When NiVGeSi (No. 31) is calculated with PET-OMat-S (machine-learned potential), the bulk elastic modulus is 155 GPa.

When Cu₅YBa₂S₆ (No. 12) (-0.75% isotropic strain within the (100) plane) is calculated with PBE, the longest Y bond length in the first coordination shell is 2.771 Å and the out-of-plane strain normal to (100) is 0.702 %.

We ran PBE on Ag2Cu3NiSn2 (Pm) (-3% uniaxial strain along [010]) and found that its density of states N(E) averaged over approximately EF ± 0.2 eV is 0.399 states/eV per atom, its elastic strain energy is 3.166 meV per atom and its uniaxial normal stress (compression negative) is -2.198 GPa.

We ran PBE on CdCsF₂I (No. 47) (+1% (001) biaxial strain, out-of-plane dimension fixed) and found that its electron effective mass is 0.37 m_e.

When SnZnMg₆ (No. 123) is calculated with SevenNet-0 (machine-learned potential) (remark: without LO-TO splitting), the ω_max(Γ) is 229 cm-1.

We ran HSE06@PBE on TaNbO5 (C2/m) (C2/m order with 0% unlike pairs) and found that its calculated Eg is 4.71 eV.

We ran SevenNet-l3i5 (machine-learned potential) on Sr2ZrNbO6 (P4/mmm) (at 6 GPa) and found that its cell volume per atom is 13.7 Å³/atom.

We ran LDA on Hf3ZrO8 (Amm2) and found that its electron effective mass is 0.82 m_e.

We ran LDA on a sheet of Hf4ZrS10 (+1% uniaxial strain in its plane, at right angles to a shortest lattice vector) and found that its elastic strain energy is 0.831 meV per atom and its σ2D (uniaxial, tensile positive) is 0.811 N/m.

We ran rigid-ion Morse (force field) on ZnMgO₂ (No. 8) (-0.5% isotropic strain within the (010) plane) and found that its cell volume per atom is 11.8 Å³/atom.

We ran LDA on ZrAl₂MgO₆ (No. 123) and found that its calculated Eg is 1.94 eV.

We ran PBEsol on Pb₃S₂Se (No. 164) and found that its heat of formation is -0.55 eV per atom.

We ran PBE on Ni₃Pd₃PtFe (No. 115) (under +2.25% shear between [001] and [100]) and found that its ⟨dNN⟩ is 2.640 Å, its smallest first-neighbour distance of palladium is 2.640 Å and its longest Pd bond length in the first coordination shell is 2.720 Å.

We ran r²SCAN+rVV10 on a sheet of MnBiSbTe4 and found that its hole eff. mass (directional harmonic avg.) is 0.341 m_e and its max. atomic spin moment ms is 4.354 Bohr magnetons.

When Hf₂SrBaO₆ (No. 38) is calculated with LDA (remark: doubtful: it includes the strain energy of another functional's geometry), the heat of formation is -3.69 eV per atom.

We ran PET-OMat-S (machine-learned potential) on Mg₄SrBa (No. 186) and found that its heat of formation is -0.09 eV per atom.